DFT results

## Sc₂H₂IBr₃ (space group #156)
HSE06+D3 results
mass density: 4.566 g/cm³
average nearest-neighbor distance: 2.454 Å
a-axis length: 3.640 Å
lattice constant c: 14.54 Å
mean distance d_avg of the 6 nearest atoms from the I site: 2.921 Å